DFT results

| Formula | Case | Method | Remark | Arrhenius parameter E_a for the rate constant from the adsorbed state at 250 °C [eV] | log k (base 10, k in s⁻¹) for the surface reaction from the adsorbed state at 250 °C | log10 of the reaction probability at 250 °C |
|---|---|---|---|---|---|---|
| amorphous HfO2 with 6.7 OH/nm² | reaction [C7H17NO2Si]H* + Hf(NMe2)4 → [C7H17NO2Si]Hf(NMe2)3* + HNMe2 (Hf(NMe2)4 = tetrakis(dimethylamido)hafnium) at a full inhibitor layer of (3-aminopropyl)triethoxysilane (bound by APTES + H* → SiC7H18NO2* + C2H6O; 1.7 per nm²), 1.19 nm² surface unit cell, gas-phase pressure of 10 Pa | transition-state theory on optB88-vdW//r2SCAN+rVV10 | not checked against measurements; one patch of a glass that a learned potential made; with estimated vibrations | 0.68 | 5.5 | -3.8 |